Computed values

InBiS2 in R-3m, +2.4% biaxial strain in the (0001) plane / PBEsol / density of states within about 0.2 eV of the Fermi level 0.150 states/eV per atom / energy relative to the unstrained cell 9.168 meV/atom / mean in-plane stress, positive in tension 2.522 GPa
Co3Pt in I4/mmm, -3% uniaxial strain along [001] / r2SCAN / density of states within about 0.2 eV of the Fermi level 0.894 states/eV per atom / spin polarisation near the Fermi level -71.71 % / largest spin moment on one atom 2.000 μB
Hf₂CrRh in P4/mmm, no. 123, constrained to the Ti₂CrRh lattice / LDA (VWN) / density of states within about 0.2 eV of the Fermi level 0.722 states/eV per atom / mean Fermi velocity 3.589 10⁵ m/s
AuCu in Pm3̄m, no. 221, +2.4% equibiaxial strain in (001), other strain components zero / SG4 / density of states within about 0.2 eV of the Fermi level 0.314 states/eV per atom / mean Fermi velocity 10.53 10⁵ m/s / energy relative to the unstrained cell 14.30 meV/atom / mean in-plane stress, positive in tension 6.852 GPa
Ir2AgCuAl6 in P3m1 / PBEsol / density of states within about 0.2 eV of the Fermi level 0.251 states/eV per atom
Fe₆Ga₂Al in C2/m, no. 12 / PBEsol / density of states within about 0.2 eV of the Fermi level 0.647 states/eV per atom / spin polarisation near the Fermi level -34.34 % / largest spin moment on one atom 2.302 μB
Co₅Ir in P4/mmm, no. 123, -1.5% isotropic strain within the (001) plane / PBEsol / density of states within about 0.2 eV of the Fermi level 1.272 states/eV per atom / spin polarisation near the Fermi level -43.07 % / largest spin moment on one atom 1.653 μB / energy relative to the unstrained cell 5.275 meV/atom / mean in-plane stress, positive in tension -5.096 GPa
CdPd₂Ag in Fm3̄m, no. 225 / OFR2 / density of states within about 0.2 eV of the Fermi level 0.250 states/eV per atom / mean Fermi velocity 8.324 10⁵ m/s
Ta₂CrRu in P4/mmm, no. 123 / OFR2 / density of states within about 0.2 eV of the Fermi level 0.330 states/eV per atom / mean Fermi velocity 3.997 10⁵ m/s
CoNiFe6 in Cmmm, +6.75% shear strain between [010] and [100] / r2SCAN+rVV10 / density of states within about 0.2 eV of the Fermi level 0.581 states/eV per atom / spin polarisation near the Fermi level -55.79 % / largest spin moment on one atom 2.862 μB
Rh₈Cu in I4/mmm, no. 139 / HSE06 / density of states within about 0.2 eV of the Fermi level 1.029 states/eV per atom
MnPtCoSn in F4̄3m, no. 216 / PBEsol / density of states within about 0.2 eV of the Fermi level 0.844 states/eV per atom / mean Fermi velocity 3.102 10⁵ m/s / spin polarisation near the Fermi level -54.19 % / largest spin moment on one atom 3.615 μB
PoCl₂ in P4/mmm, no. 123, Pmmm initial structure / r2SCAN / density of states within about 0.2 eV of the Fermi level 0.494 states/eV per atom / mean Fermi velocity 8.048 10⁵ m/s / elastic constant C11 91.55 GPa / elastic constant C13 28.12 GPa / elastic constant C33 100.7 GPa / energy relative to the P4/mmm structure -0.47 meV/atom
Ta₆PdPt in Pm3̄, no. 200, +1.6% [111] uniaxial strain / BEEF-vdW / density of states within about 0.2 eV of the Fermi level 1.073 states/eV per atom / energy relative to the unstrained cell 2.540 meV/atom / uniaxial stress, positive in tension 2.916 GPa
Mg₆Pd₂AlGa in Pmm2, no. 25, +0.5% [010] uniaxial strain / PBEsol / density of states within about 0.2 eV of the Fermi level 0.361 states/eV per atom / uniaxial stress, positive in tension 0.430 GPa
VMnFeGa in F4̄3m, no. 216, +3.6% [111] uniaxial strain / WC / density of states within about 0.2 eV of the Fermi level 0.678 states/eV per atom / mean Fermi velocity 1.884 10⁵ m/s / spin polarisation near the Fermi level -87.57 % / largest spin moment on one atom 0.843 μB